DFT results

Within r2SCAN+rVV10, a vacuum-separated HfO2 (-111) slab containing 6 cation layers and constructed from the monoclinic structure (space group P21/c) (each surface carrying 2 added H2O per 44 Å²) (remark: not checked against measurements; sensitive to the arrangement of H; the k-mesh can miss a band edge) is found to have an ionization energy averaged over both surfaces of 6.50 eV, an Eea averaged over the two sides of 1.89 eV and a calculated band gap Eg (counting any surface states) of 4.6 eV.